non-crystalline InGaZnO<sub>4</sub>, O atom (bonded to 1 In, 1 Ga and 2 Zn; 3.72 Å from the defect) at interstitial H (charge -1; as H on metal; nearest metals Ga at 1.6 Å, Ga at 2.6 Å, In at 2.7 Å, Zn at 2.9 Å and Ga at 3.0 Å)
functional: r²SCAN
remark: not checked against measurements; a learned potential made the glass; usually not the lowest form at this charge; without the cell's charged background, about 0.2 eV higher per unit of positive charge; with the core hole its sign may differ
initial-state O 1s binding-energy shift (relative to its element's mean in the defect-free film): 0.20 eV
initial-state O 1s binding-energy shift (relative to the same atom without the defect): -0.03 eV

third transition state in the aqueous cleavage of the Si-O bond of Si(OH)3-OGa(OH)2(H2O) (a cluster model of a silicate of Ga) by water, 3 further explicit waters, in pure water, associative path; at this point: Si-O breaks
functional: ωB97M-V/SMD//B3LYP-D4
Si-O Wiberg bond order (bond to the leaving group): 0.21
intrinsic atomic orbital charge on the central Si: 1.90 e
intrinsic atomic orbital charge on the leaving O: -0.85 e

vanadium disilicide in P6<sub>2</sub>22, H<sub>i</sub>
functional: LAK + defect scattering theory
remark: not checked against measurements; only the initial slope, as a whole at.% may add far less
residual resistivity in the dilute limit (averaged over directions): 5.13 μΩ cm per at.%

first transition state in the aqueous cleavage of the Si-Si bond of Si(OH)3-SiH3 (a cluster model of silicon) by NH2O⁻, 3 further explicit waters, etchant at 1 mol/L, associative path; at this point: Si-O forms
functional: ωB97M-V/SMD//B3LYP-D4
Si-Si Wiberg bond order (bond to the leaving group): 0.87
intrinsic atomic orbital charge on the central Si: 1.52 e
intrinsic atomic orbital charge on the leaving Si: 0.27 e
Si-O Wiberg bond order (forming bond): 0.26

electron-impact ion-pair formation of Ir⁺ and H⁻ from gas-phase IrH
functional: B2GP-PLYP-D3(BJ)//ωB97X-D3(BJ)
remark: not checked against measurements; includes a large, rough spin-orbit shift; a ground state's spin is unsure
thermochemical threshold energy at 0 K: 11.25 eV

gaseous W(PH3), name: (phosphine)tungsten
functional: binary-encounter-Bethe (BEB) theory on Hartree-Fock orbitals with an ωB97M-V threshold
remark: not checked against measurements; its ionization threshold is unsure; Hartree-Fock's electronic state may differ from DFT's; a ground state's spin is unsure
electron-impact ionization rate coefficient (Maxwellian electrons, kT = 2 eV): 2.2e-15 m³/s
electron-impact ionization rate coefficient (Maxwellian electrons, kT = 3 eV): 9.3e-15 m³/s
electron-impact ionization rate coefficient (Maxwellian electrons, kT = 5 eV): 3.5e-14 m³/s
electron-impact ionization rate coefficient (Maxwellian electrons, kT = 10 eV): 1.2e-13 m³/s

the reaction MoO2Br2(g) + 5 SiH4(g) → MoSi2(s) + SiBr2(g) + 2 SiO(g) + 10 H2(g)
functional: ωB97M(2) with measured sublimation enthalpies and rev-vdW-DF2's formation energy of the solid
remark: the same calculation in ωB97M-V missed its lab check
reaction enthalpy at 298 K: 0.62 eV

a 4-atom Bi cluster on Ru(0001), with a quarter layer of O in hcp hollows (2×2), lowest form found, unreacted with the surface
functional: r²SCAN+rVV10
remark: this method missed its lab check; a larger cell may hold a lower, longer shape; the slab's magnetism may be an artefact
binding energy per atom against isolated adatoms (positive if bound): -0.19 eV
energy to detach one atom as an isolated adatom: -0.67 eV
binding energy per atom against free atoms (positive if bound): 3.53 eV
energy to split into adsorbed clusters of 2 and 2 atoms: -0.29 eV